Computed values

Crystal & Symmetry & Case & Theory & Result \\
\hline
Mg2Ni3Si & R-3m & - & TM & computed band gap 0.00 eV \\
monoclinic Ba$_3$Cu$_6$SiGe$_2$ & No. 12 & - & DFT-PBEsol & density of states within about 0.4 eV of the Fermi level 0.438 states/eV per atom \\
CoNiAl3 & Imm2 & - & DFT (r2SCAN) & density of states within about 0.2 eV of the Fermi level 0.581 states/eV per atom \\
monoclinic Co$_3$PdNi$_4$ & No. 12 & at 2.5 GPa & DFT-PBEsol & longest distance from Co to its first shell of neighbours 2.616 Å; change in volume -1.072 % \\
monoclinic Pt$_2$AgS$_4$ & No. 10 & - & DFT (r2SCAN) & mean electron mass 0.29 m_e \\
monoclinic CaNaAuGeS$_4$ & No. 5 & ε$_{biax}$ = -1.5% in the (010) plane & DFT (r2SCAN) & mean electron mass 0.57 m_e \\
rhombohedral Ga$_2$Al$_2$BAs$_5$ & No. 160 & - & SevenNet-0 (machine-learned potential) & lowest optical phonon at the zone centre (negative if imaginary) 41.30 cm⁻¹ \\
monoclinic Ca$_2$N$_2$Cl & No. 15 & - & hybrid DFT (HSE06) & computed band gap 0.00 eV \\
monoclinic Zn$_2$SnPbAs$_2$Sb$_2$ & No. 5 & - & hybrid DFT (HSE06) & computed band gap 0.00 eV \\
Cr2FeGaN & P4/mmm & +2.4% biaxial strain in the (001) plane & PBEsol+SOC & density of states within about 0.2 eV of the Fermi level 0.875 states/eV per atom; largest spin moment on one atom 1.371 μB; largest orbital moment on one atom, in size 0.061 μB \\
21R-carborundum & - & +4.5% shear, axes [1$\bar{1}$00] and [0001] & DFT (r2SCAN) & mean distance to the nearest neighbour 1.872 Å; shortest distance from C to its first shell of neighbours 1.869 Å; longest distance from C to its first shell of neighbours 1.906 Å \\
cubic Sc$_3$Te$_4$ & No. 220 & - & DFT-PBEsol & density 6.189 g/cm³; mean distance to the nearest neighbour 2.919 Å; lattice constant a 8.847 Å; mean distance from the Sc site to its 8 nearest neighbours 3.068 Å \\
trigonal BaZn$_2$Bi$_2$ & No. 164 & - & BEEF-vdW & volume 33.2 Å³/atom \\
rhombohedral NaBrF$_2$ & No. 166 & ε$_{biax}$ = -1.2% in the (0001) plane & hybrid DFT (HSE06) & onset of strong absorption (10 per μm) 6.694 eV; reflectance at 589 nm 4.797 %; refractive index at 589 nm 1.561; extinction coefficient at 589 nm 0.000; refractive index at 193 nm 1.991; extinction coefficient at 193 nm 0.035 \\
V2Re2Mo3 & C2/m & - & PET-MAD-S 1.6 (machine-learned potential) & lowest optical phonon at the zone centre (negative if imaginary) 106.0 cm⁻¹ \\
IrCoSi4 & R-3m & - & MACE-MPA-0 (machine-learned potential) & elastic constant C44 46.52 GPa; Poisson's ratio (Hill average) 0.396; longitudinal speed of sound in a polycrystal 5.727 km/s; transverse speed of sound in a polycrystal 2.378 km/s; elastic Debye temperature 329.7 K \\